{"formula": "BiSbTe3", "sg": "P2/m", "case": "sheet, 1 monolayer", "xc": "PBE+D3(BJ)", "ionization potential [eV]": 5.10}
{"formula": "Bi2GeSe4", "sg": "R3m", "case": "Li dopant on a Ge site (Li(Ge)), 1-in-4 replacement", "xc": "r2SCANh", "remark": "doubtful", "total spin moment per cell [μB]": 0.245, "maximum local spin moment [μB]": 0.048}
{"formula": "As3Fe4S4Sb", "sg": "P1", "xc": "PET-OMat-S (machine-learned potential)", "aggregate shear-wave velocity VS [km/s]": 3.953, "Debye temperature from elastic constants [K]": 528.0}
{"formula": "Al9NbTi2", "sg": "C2/m", "xc": "DFT-PBE", "mean density of states in a window of roughly ±0.4 eV centred on EF [states/eV per atom]": 0.353}
{"formula": "NTa(10-10) surface", "sg": "P-62m", "case": "film thickness 15.0 Å", "xc": "DFT-PBEsol", "average nearest-neighbor distance [Å]": 2.034, "film thickness t from the outermost nuclear positions [Å]": 13.44, "shortest interatomic distance [Å]": 1.918}
{"formula": "SrCd2P2", "case": "(0001) film, about 15 Å thick (on the ordered crystal's own axes), with Mg for the outermost Cd", "xc": "DFT-PBE", "theoretical smallest valence-to-conduction band gap at the same k-point [eV]": 1.103}
{"formula": "CdO4Zn3(11-20) surface", "sg": "P3m1", "case": "film thickness 8.2 Å", "xc": "DFT-r2SCAN", "remark": "doubtful: it includes the strain energy of another functional's geometry", "surface energy [J/m2]": 0.95}
{"formula": "SeTe5(1 0 0) surface", "sg": "C2", "case": "film thickness 5.9 Å", "xc": "DFT (LDA)", "electron affinity [eV]": 5.15}